Simulation summary

1. ScPdGa(1 0 0) slab [Pnma], outermost layer half a layer of Sc, subsurface Ga: r2SCAN meta-GGA vacuum work function 3.60 eV
2. SrZnBi2 [I4/mmm], (001) surface, ending in half a plane of Bi over Sr: r2SCAN+rVV10 vacuum work function 4.48 eV
3. InZr3N2(10-10) slab [P6_3/mmc], outermost layer 0.5 In (out of InZr), subsurface Zr (out of ZrN), N (out of ZrN), In0.5Zr (out of InZr) and ZrN: r2SCAN meta-GGA vacuum work function 3.40 eV
4. Tb5Sb3(0001) slab [P6_3/mcm], outermost layer 2 Tb, subsurface Tb3Sb3: r2SCAN+rVV10 vacuum work function 2.90 eV
5. La3Ta2N6(1 0 3) slab [I4/mmm], outermost layer La, subsurface 2 N: r2SCAN meta-GGA vacuum work function 2.86 eV
6. L10 PtZn(1 0 0) slab [P4/mmm], outermost layer half a layer of Pt, subsurface Zn: r2SCAN meta-GGA vacuum work function 4.34 eV
7. BaSr2SnO(0 0 1) slab [P4/mmm], outermost layer half a layer of Sr2O, subsurface BaSn: r2SCAN+rVV10 vacuum work function 2.01 eV
8. BaZnSn2(0 1 0) slab [Cmcm], outermost layer half a layer of Ba, subsurface Zn: r2SCAN meta-GGA vacuum work function 2.40 eV
9. TiRh4Zn2Al [P4/mmm], (101) surface, ending in 2 Zn over 2 Rh: r2SCAN meta-GGA vacuum work function 4.31 eV
10. La5Ti5O17(1 1 0) slab [Pnnm], outermost layer O, subsurface O (out of Ti2O4), La, half a layer of O, half a layer of O and Ti: r2SCAN meta-GGA vacuum work function 2.83 eV
11. Ca2FePtO6(0 0 1) slab [P2_1/c], outermost layer 2 O, subsurface FePt: r2SCAN meta-GGA vacuum work function 6.09 eV
12. Fe2B7 [Pbam], (010) surface, ending in 2 B over B: r2SCAN meta-GGA vacuum work function 5.45 eV
13. Ca2PdPtSn4(0 0 1) slab [Amm2], outermost layer Ca, subsurface 2 Sn and Pt: r2SCAN meta-GGA vacuum work function 2.96 eV
14. Ta4Rh5 [I4/mmm], (100) surface, ending in Ta2Rh over 2 Rh: r2SCAN meta-GGA vacuum work function 3.75 eV
15. TbCo3B2(11-20) slab [P6/mmm], outermost layer 2 Co, subsurface TbCoB2: r2SCAN meta-GGA vacuum work function 4.20 eV
16. Ba2BiIr3O12(2 0 -1) slab [C2/m], outermost layer Bi, subsurface Ba: r2SCAN meta-GGA vacuum work function 3.80 eV
17. Sr3Cu2Ga4 [C2/m], (001) surface, ending in Cu over Sr: r2SCAN meta-GGA vacuum work function 3.07 eV
18. Y5Bi4Se(1 0 0) slab [I4/m], outermost layer YBi, subsurface Bi: r2SCAN+rVV10 vacuum work function 3.77 eV
19. Cu4Ge(1 1 0) slab [I4/m], outermost layer Cu, subsurface Cu and Cu: r2SCAN meta-GGA vacuum work function 4.35 eV
20. Sc7P3(10-11) slab [P6_3mc], outermost layer Sc, subsurface 2 P: r2SCAN meta-GGA vacuum work function 3.22 eV
21. Y2Mg17(01-12) slab [R-3m], outermost layer 2 Mg (out of 3 Mg), subsurface 3 Mg and 3 Mg: r2SCAN meta-GGA vacuum work function 3.50 eV
22. EuNi2P4(0 0 1) slab [Fddd], outermost layer half a layer of Eu, subsurface 2 P: r2SCAN meta-GGA vacuum work function 3.34 eV
23. Gd2Co7-type La2Ni7(0001) slab, outermost layer Ni, subsurface La: r2SCAN meta-GGA vacuum work function 3.25 eV
24. RhAuIn4(0 0 1) slab [P4/mmm], outermost layer Au, subsurface 2 In: r2SCAN meta-GGA vacuum work function 4.33 eV